DFT results

| compound | case | theory | remark | result |
|---|---|---|---|---|
| H interstitial in amorphous In-Zn-O (In:Zn = 1:5) | mean over 9 sites with 2 Zn around the site | HSE06 | a learned potential made the glass; probably too shallow; leaves out levels buried in the valence band | filled Kohn-Sham level of H relative to the conduction band minimum (charge -1) -1.61 eV |
| cyclo[CH(CH3)CH2CH2CH2CH2]* → cyclo[C(CH3)CH2CH2CH2CH2]* + H* on Al/Sc-terminated Al3Sc(111) | - | harmonic transition-state theory on r²SCAN+rVV10//rev-vdW-DF2 | the same calculation in rev-vdW-DF2 missed its lab check on barriers | log10 of the forward rate constant in s⁻¹ (200 °C) 1.0; log10 of the forward rate constant in s⁻¹ (300 °C) 2.9; log10 of the forward rate constant in s⁻¹ (400 °C) 4.2; log10 of the backward rate constant in s⁻¹ (300 °C, per site at unit coverages) 6.2; log10 of the reaction probability per collision from the gas (300 °C) -9.0 |